Calculations on an M-phase (P21/c) Hf0.5Zr0.5O2 (010) film with 6 layers of metal ions and vacuum on both sides (Hf/Zr in alternate layers, double-sided adsorption, 1 H2O per side, cell area 27 Å²) with r²SCAN+rVV10 (remark: not checked against measurements; sensitive to the arrangement of H) yield an effective coordination number (ECoN) of cation layer 1 from the higher-vacuum-level surface of 6.2, an effective coordination number (ECoN) of cation layer 2 from the higher-vacuum-level surface of 6.7, an effective coordination number (ECoN) of cation layer 3 from the higher-vacuum-level surface of 6.8, an effective coordination number (ECoN) of cation layer 4 from the higher-vacuum-level surface of 6.8, an effective coordination number (ECoN) of cation layer 5 from the higher-vacuum-level surface of 6.7 and an effective coordination number (ECoN) of cation layer 6 from the higher-vacuum-level surface of 6.2.

Calculations on a free-standing (111) film of 2 cation layers cut from polar orthorhombic (Pca21) ZrO2 (polar axis c, with 4 H2O taken up on each face and 1 × (H⁺ taken off on the positive face and H⁺ added on the negative face) per 46 Å² cell) with r²SCAN+rVV10 (remark: not checked against measurements) yield an effective coordination number (ECoN) of cation layer 1 from the positive polar face of 6.7 and an effective coordination number (ECoN) of cation layer 2 from the positive polar face of 6.6.

With r²SCAN+rVV10, we obtain for an M-phase (P21/c) HfO2 (-111) film with 10 layers of metal ions and vacuum on both sides (clean slab) (remark: not checked against measurements) an effective coordination number in cation layer 1 from the surface, averaged over both faces of 5.8, an effective coordination number in cation layer 2 from the surface, averaged over both faces of 6.8, an effective coordination number in cation layer 3 from the surface, averaged over both faces of 6.8, an effective coordination number in cation layer 4 from the surface, averaged over both faces of 6.8 and an effective coordination number in cation layer 5 from the surface, averaged over both faces of 6.8.